Formula	System	Method	Remark	Result
amorphous SiO2 (4.1 OH per nm²) after chemisorption of CoCp2 as O-Co(C5H5)* at O-H* sites with release of CpH	reaction Co(C5H5)* + H2 → CoH(C5H5)* + H* (with that H on an atom that held the fragment), surface cell area 1.45 nm²	rev-vdW-DF2//r2SCAN+rVV10	not checked against measurements; one patch of a glass that a learned potential made; the precursor's own reaction is doubtful; the slab has a lower form	ΔE_rxn (separated reactants → adsorbed products) -0.10 eV
amorphous HfO2 surface with an OH density of 6.7 nm⁻²	reaction O-H* + MoCp2H2 → O-MoH2(C5H5)* + CpH (MoCp2H2 = bis(cyclopentadienyl)dihydridomolybdenum), surface cell area 1.19 nm²	rev-vdW-DF2//r2SCAN+rVV10	not checked against measurements; one patch of a glass that a learned potential made	ΔE_rxn (separated reactants → adsorbed products) 0.30 eV; reaction energy from the separated reactants to the separated products 1.47 eV; overall reaction energy, separated reactants to separated products (annealed surface) 0.72 eV; desorption energy of the gaseous by-product 1.17 eV
clean Cu(111)	reaction [C4H9S]* + AlH3(NMe3) → H* + [C4H9S]AlH2(NMe3) (AlH3(NMe3) = trihydrido(trimethylamine)aluminium) at a full inhibitor layer of butanethiol (bound by BuSH → C4H9S* + ½ H2; 6.1 per nm²), less one molecule per cell,, surface cell area 1.48 nm²	optB88-vdW//r2SCAN+rVV10	not checked against measurements	ΔE_rxn (separated reactants → adsorbed products) -0.91 eV; reaction energy from the separated reactants to the separated products 0.71 eV
bare Ru(0001)	reaction [C6H6N]* + CCTBA → [C6H6N]Co2(CO)5(C6H10)* + CO (CCTBA = dicobalt hexacarbonyl tert-butylacetylene) at a full inhibitor layer of aniline (bound by aniline → C6H6N* + ½ H2; 1.9 per nm²), 1.57 nm² cell	optB88-vdW//r2SCAN+rVV10	not checked against measurements; a spectator ligand has slipped on or left its metal	ΔE_rxn (separated reactants → adsorbed products) -1.25 eV; reaction energy from the separated reactants to the separated products 0.62 eV
Si3N4 (amorphous, 4.3 F and 4.3 NH per nm² of surface)	reaction N-H* + Mo(PhEt)2 → N-Mo(PhEt)(PhEt·H)* (Mo(PhEt)2 = bis(ethylbenzene)molybdenum), surface cell area 1.16 nm²	rev-vdW-DF2//r2SCAN+rVV10	not checked against measurements; a structure isn't fully relaxed; its edge-sharing tetrahedra may be unusually reactive; one patch of a glass that a learned potential made; the slab has a lower form	ΔE_rxn (separated reactants → adsorbed products) 0.31 eV
bare TiN(100) slab	reaction [C2H5S]* + Ru(tmm)(CO)3 → [C2H5S]Ru(tmm)(CO)2* + CO (Ru(tmm)(CO)3 = tricarbonyl(trimethylenemethane)ruthenium) at a full inhibitor layer of diethyl sulfide (bound by Et2S → C2H5S* + C2H5*; 2.2 per nm²), less one molecule per cell,, surface cell area 1.78 nm²	r2SCAN+rVV10	not checked against measurements	ΔE_rxn (separated reactants → adsorbed products) -0.39 eV
amorphous MoO3 with 4.1 OH per nm² (a model of molybdenum's native oxide)	reaction Mo(C6H6)2 → Mo(C6H6)* + C6H6, 1.46 nm² cell	r2SCAN+rVV10	not checked against measurements; a structure isn't fully relaxed; one patch of a glass that a learned potential made; other bonds change too	reaction energy from the separated reactants to the separated products -1.45 eV
0.50 ML O/W(110) in the (2×1) phase (3-fold hollow sites)	reaction [C4H9S]* + MoCl5 → Cl* + [C4H9S]MoCl4 at a full inhibitor layer of butanethiol (bound by BuSH → C4H9S* + ½ H2; 5.3 per nm²), surface cell area 1.70 nm²	rev-vdW-DF2//r2SCAN+rVV10	not checked against measurements	ΔE_rxn (separated reactants → adsorbed products) -1.19 eV; reaction energy from the separated reactants to the separated products 0.04 eV
Si(100)-(2×1), with one OH and one H on each dimer, and every OH on the same side of the row	reaction Si-H* + Hf(NEtMe)4 → Si-Hf(NEtMe)3* + HNEtMe (Hf(NEtMe)4 = tetrakis(ethylmethylamido)hafnium), 1.18 nm² cell	ωB97M-V//r2SCAN+rVV10	not checked against measurements	ΔE_rxn (separated reactants → adsorbed products) -0.63 eV; reaction energy from the separated reactants to the separated products -0.22 eV; desorption energy of the gaseous by-product 0.41 eV